Compound, System, Method, Remark, Result
gaseous Ru(iPrCp)⁻, "triplet, anion of: (isopropylcyclopentadienyl)ruthenium", ωB97X-D3(BJ), a ground state's spin is unsure, zero-point energy correction 4.535 eV
dissociation of HN(CH3)2* into N(CH3)2* and H* on the Si-terminated HfSi(210) surface (lattice parameters b < c < a), -, rev-vdW-DF2, this method missed its lab check, "forward barrier Ea,fwd, referenced to the adsorbed reactant 1.10 eV; apparent activation barrier, referenced to the gas-phase reactant -0.44 eV"
polar orthorhombic Hf0.5Zr0.5O2 (space group 29) with cation-site Mg at 3.12% and compensating O vacancies on 1.56% of the O sublattice, "(001) film at -1% biaxial strain, one quasi-random Zr16Hf15MgO63 cell", r2SCAN+rVV10, not checked against measurements, lattice parameter a 5.189 Å; b 4.988 Å; lattice constant c 5.107 Å
"α-quartz SiO2(0001) with 9.7 geminal silanols per nm², then modified (added HCl: 0.7 per nm²)", "recoil ejection of HCl from the surface, kick along the outward normal to the group HCl as a whole, which has no covalent bonds to the surface and whose Cl is outermost, 1.44 nm² cell at 0 K", r2SCAN+rVV10 on r2SCAN geometries, not checked against measurements, "unrelaxed binding energy of HCl (cost of removal as a neutral unit, all atoms fixed) 0.65 eV"
Zn/W co-substituted wurtzite AlN with cation-site fractions of 25% Zn and 8.33% W, "stress-free, one quasi-random Al32Zn12W4N48 cell", DFT-HSE06, -, basal-plane static dielectric constant at fixed strain 10.03; static dielectric tensor component ε33 at fixed strain 11.56
decomposition of Ti(CH2)Cl3* into TiCl3* + CH2* on the Si-terminated (021) facet of TiSi2 in the C49 structure (cell axes a < c < b), -, harmonic transition-state theory on r2SCAN+rVV10//rev-vdW-DF2, the same calculation in rev-vdW-DF2 missed its lab check on barriers, log10 k_fwd (s⁻¹) at 200 °C 8.2; log10 k_fwd (s⁻¹) at 300 °C 9.0; log10 k_fwd (s⁻¹) at 400 °C 9.5
adsorbate-free Ru (0001) facet, "O atom (bonded to C, and to 2 Ru of the surface) of intact adsorbed benzaldehyde, coverage 0.99 per nm²", r2SCAN ΔSCF on r2SCAN+rVV10 geometries, not checked against measurements, "core-level O 1s binding-energy shift (relative to O bonded to C in gaseous benzaldehyde, after adding the adsorbate-free surface's work function) -1.85 eV; initial-state part of the O 1s shift (relative to O bonded to C in gaseous benzaldehyde, after adding the adsorbate-free surface's work function) 1.56 eV; final-state (screening) part of the O 1s shift (relative to O bonded to C in gaseous benzaldehyde, after adding the adsorbate-free surface's work function) -3.41 eV"
Al(CH3CH(CH2)CH3)Br* dissociation to AlBr* + CH3CH(CH2)CH3* on γ-TiAl(110) (Al-terminated), -, harmonic transition-state theory on optB88-vdW//rev-vdW-DF2, the same calculation in rev-vdW-DF2 missed its lab check on barriers, "log10 k_fwd (s⁻¹) at 200 °C 7.8; log10 k_fwd (s⁻¹) at 300 °C 8.6; log10 k_fwd (s⁻¹) at 400 °C 9.1; log10 kb (s⁻¹ per site, unit coverages) at 300 °C 11.4"
the reaction COOH* → CO* + OH* on Si-terminated NbSi2(10-12), -, harmonic transition-state theory on r2SCAN+rVV10//rev-vdW-DF2, the same calculation in rev-vdW-DF2 missed its lab check on barriers; the surface itself rearranges, "log10 k_fwd (s⁻¹) at 200 °C 3.6; log10 k_fwd (s⁻¹) at 300 °C 5.4; log10 k_fwd (s⁻¹) at 400 °C 6.7; log10 kb (s⁻¹ per site, unit coverages) at 300 °C -6.3"
supported Cu_5 cluster on bare TiC(100), lowest heaped or upright form, r2SCAN+rVV10, -, "shortest Cu-Cu distance in the cluster 2.39 Å; distance to the nearest surface C atom 1.90 Å; Bader net charge on the supported cluster (positive = electron-deficient) 0.28 e; ms of the cluster (Hirshfeld, net) 0.6 Bohr magnetons; cluster/support interaction energy with the isolated cluster kept at its adsorbed geometry (positive for attraction) 8.02 eV"
amorphous HfO2 between TiN(001) electrodes with 5.2 more O per nm², added O atom (bonded to 5 Ti at 2.07 to 2.26 Å; in the electrode's outer plane) at O on N's site (in the electrode's outer plane) in a stack, r2SCAN ΔSCF, "atoms' shifts narrowly missed their lab check; one small model of the interface; the stack has a lower, rebuilt form; the oxide's binding energies are probably too high", "oxygen 1s photoelectron binding energy Eb below the Fermi level, calibrated to one experimental reference line 530.63 eV"
first transition state in the aqueous cleavage of the Si-O bond of Si(OSiH3)2(NH2)-OSiH3 (a cluster model of silicon oxynitride) by OH⁻, "3 further explicit waters, etchant at 1 mol/L, associative path; at this point: Si-O forms", ωB97M-V/SMD//B3LYP-D4, -, Si-O Wiberg bond order (bond to the leaving group) 0.70; charge of the central Si in Knizia's intrinsic atomic orbital scheme 1.85 e; IAO charge on the leaving O -1.01 e; Wiberg bond index of the forming Si–O bond 0.16
Ga2O3 in the amorphous state, "Ga atom (bonded to 5 O; 2.96 Å from the defect) at interstitial H (charge -1; as H on metal; nearest metals Ga at 1.6 Å, Ga at 2.4 Å, Ga at 2.6 Å, Ga at 2.9 Å and Ga at 2.9 Å)", LAK on r2SCAN geometries, such values missed their lab check; a learned potential made the glass; the structure isn't a minimum in HSE06; usually not the lowest form at this charge, ⁷¹Ga NMR quadrupolar coupling parameter C_Q 5.8 MHz
"acetylacetone (enol) adsorbed on W(110), with half a layer of O in threefold hollows (2×1)", "coverage 0.88 per nm², intact", r2SCAN+rVV10, -, net Bader charge of the adsorbate -0.94 e; ΔΦ -0.92 eV
bare RuAl(110), "Ge atom (in GeH2; bonded to 2 H, and to 2 Ru of the surface) of reacted GeH4 (split into GeH2 (on Ru) and 2 × H (on Ru)), coverage 1.00 per nm²", r2SCAN ΔSCF on r2SCAN+rVV10 geometries, "its lab check passed, but had no case like this; a 3p hole stands in for the 3d one; other products may be lower", "binding energy of the Ge 3d5/2 photoemission line (zero at the Fermi level, calibrated using one measured line) 28.47 eV"
the Σ3 (0001) twin boundary in corundum Al2O3, -, DFT-HSE06, not checked against measurements, "work of separation, W_sep 2.78 J m⁻²"